Simulation summary

Task: estimate the r2SCAN+D4 result for Bi4O7 in P-1 (+1.5% biaxial strain in the (100) plane).
Answer: mean electronic dielectric constant ε_∞ 6.013 and orientationally averaged refractive index in the long-wavelength limit 2.452

Task: estimate the PBEsol+DMFT result for orthorhombic Hf3Mn2In in Cmmm, #65 (fixed Hf3Ti2In cell).
Answer: maximum PM-phase persistent d-shell moment 3.316 Bohr magnetons and maximum equal-time d-shell moment 3.536 Bohr magnetons

Q: What does r²SCAN give for hexagonal NaCaAt3 in P63/mmc, #194 (at 2 gigapascals) (remark: without LO-TO splitting)?
A: The highest phonon wavenumber at q = 0 (without LO–TO splitting) is 261 cm-1.

Task: estimate the HSE06 result for orthorhombic Pd2CuAl in Fmmm, #69.
Answer: calculated bandgap 0.00 eV

Task: estimate the LDA result for rhombohedral Ag2CaPbCl6 in R3, #146.
Answer: formation energy -1.36 eV per atom

Q: What does CAM-B3LYP+SOC give for monoclinic KLaTi2O6 in C2/m, #12 ([010] axis strained uniaxially by +1%)?
A: The calculated bandgap is 8.26 eV.

Q: What does PBEsol give for ZrAgGe2 in P4/nmm (remark: without LO-TO splitting)?
A: The highest phonon wavenumber at q = 0 (without LO–TO splitting) is 227 cm-1.

Q: What does LDA give for orthorhombic BaAgInGa2 in Imm2, #44?
A: The formation energy is -0.42 eV per atom.

Task: estimate the r²SCAN result for AlGa2PSb2 in Cm.
Answer: cell parameter a 7.259 angstrom, b lattice parameter 4.194 angstrom, c 10.30 angstrom, ρ_calc 4.669 g/cm3, mean nearest-neighbour distance 2.510 angstrom and Al–neighbour distance averaged over the 4 closest atoms 2.623 angstrom

Q: What does r²SCAN give for cubic NiIn2 in Fm-3m, #225 (remark: doubtful)?
A: The density of states within about 0.4 eV of the Fermi energy is 0.396 states/eV per atom.

Task: estimate the r2SCAN+D3(BJ) result for monoclinic ordered BeCl1.5I0.5 in Cm, #8 (remark: doubtful).
Answer: hole effective mass m_h* harmonically averaged over directions 3.963 m₀

Q: What does LDA give for tetragonal SrMgAu2 in P4/mmm, #123 (remark: doubtful)?
A: The ⟨v_F⟩ is 6.752 10⁵ m/s.

Task: estimate the r²SCAN result for CuYSn in P63mc.
Answer: cell volume per atom 21.5 Å³/atom

Task: estimate the MACE-MPA-0 (machine-learned potential) result for orthorhombic WRu3 in Pmmn, #59.
Answer: frequency of the lowest Γ-point optical mode (negative values denote imaginary frequencies) 82.10 cm-1

Task: estimate the HISS result for cubic BeHg3S4 in P-43m, #215.
Answer: calculated bandgap 1.73 eV

Q: What does PBEsol give for Ni2AgGe in P4/mmm?
A: The Debye temperature (elastic) is 286.1 K.